Formula & Space group & Case & Method & Result \\
\hline
rhombohedral CaNi$_{5}$N$_{4}$ & #166 & - & r2SCAN & calculated band gap 0.00 eV \\
beta-magnesium molybdate & #12 & - & r2SCAN & bulk modulus 94 GPa \\
rhombohedral Ca$_{2}$CuSnGeAs & #160 & - & r2SCAN & bulk modulus 58 GPa \\
tetragonal BaCu$_{2}$S$_{2}$ & #141 & - & r2SCANh & formation energy -1.15 eV per atom \\
Mn3(P2S6)S & P3m1 & - & r2SCAN+rVV10 & bulk modulus 25 GPa \\
monoclinic Li$_{2}$FeO$_{3}$ & #12 & - & r2SCAN+U & density 3.80 g/cm³; energy above competing phases 1 meV/atom \\
tetragonal Co$_{6}$AlGe & #123 & (113) facet & r2SCAN & surface energy 2.16 J/m² \\
trigonal Cd$_{3}$TeO$_{5}$ & #152 & - & r2SCAN+rVV10 & formation energy -1.26 eV per atom \\